Computed values

TaTi₂ (Cmmm, no. 65)
functional: r2SCAN
density of electronic states g(E) within roughly 0.2 eV on either side of the Fermi level: 1.975 states/eV per atom
unscreened plasma energy averaged over polarisation directions: 5.423 eV
ρ × λ (directional average): 5.539 10⁻¹⁶ Ω m²

CdCs₂F₆Na (Fm3̄m, no. 225), at 4 GPa
functional: r2SCAN
remark: doubtful: the average over energy may be far from the value at the Fermi level itself, and can even change the other way
density of electronic states g(E) within roughly 0.2 eV on either side of the Fermi level: 0.842 states/eV per atom

In4Sn (C2/m)
functional: rev-vdW-DF2
density of electronic states g(E) within roughly 0.2 eV on either side of the Fermi level: 0.452 states/eV per atom

Ba₂NaSr (Pmmm, no. 47), on the lattice of Ba2SrCa
functional: LDA
density of electronic states g(E) within roughly 0.2 eV on either side of the Fermi level: 1.157 states/eV per atom
average Fermi velocity: 2.884 10⁵ m/s